Calculated properties

[scalar-relativistic r²SCAN] isolated neutral H–B atom pair, energetically lowest electronic state obtained: excitation energy from the lowest to the next electron configuration found at 0.3 Å = 0.37 eV, excitation energy from the lowest to the next electron configuration found at 0.35 Å = 0.39 eV, excitation energy from the lowest to the next electron configuration found at 0.4 Å = 0.36 eV, excitation energy from the lowest to the next electron configuration found at 0.45 Å = 0.33 eV, excitation energy from the lowest to the next electron configuration found at 0.5 Å = 0.30 eV, excitation energy from the lowest to the next electron configuration found at 0.6 Å = 0.26 eV
[scalar-relativistic r²SCAN] isolated neutral Kr–Rh atom pair, energetically lowest electronic state obtained: excitation energy from the lowest to the next electron configuration found at 0.35 Å = 0.25 eV, excitation energy from the lowest to the next electron configuration found at 0.45 Å = 0.93 eV, excitation energy from the lowest to the next electron configuration found at 1.1 Å = 0.18 eV, excitation energy from the lowest to the next electron configuration found at 1.2 Å = 0.48 eV, excitation energy from the lowest to the next electron configuration found at 1.3 Å = 0.79 eV, excitation energy from the lowest to the next electron configuration found at 1.4 Å = 0.81 eV
[scalar-relativistic r²SCAN] isolated neutral H–Y atom pair, energetically lowest electronic state obtained: excitation energy from the lowest to the next electron configuration found at 0.05 Å = 0.08 eV, excitation energy from the lowest to the next electron configuration found at 0.07 Å = 0.17 eV, excitation energy from the lowest to the next electron configuration found at 0.1 Å = 0.14 eV, excitation energy from the lowest to the next electron configuration found at 0.125 Å = 0.13 eV, excitation energy from the lowest to the next electron configuration found at 0.15 Å = 0.13 eV, excitation energy from the lowest to the next electron configuration found at 0.2 Å = 0.14 eV
[scalar-relativistic r²SCAN] an isolated pair of neutral Mg and Ca atoms, lowest electronic state found: excitation energy from the lowest to the next electron configuration found at 1.4 Å = 0.85 eV, excitation energy from the lowest to the next electron configuration found at 1.5 Å = 0.88 eV, excitation energy from the lowest to the next electron configuration found at 1.6 Å = 0.83 eV, excitation energy from the lowest to the next electron configuration found at 1.8 Å = 0.61 eV, excitation energy from the lowest to the next electron configuration found at 2 Å = 0.29 eV, excitation energy from the lowest to the next electron configuration found at 2.2 Å = 0.05 eV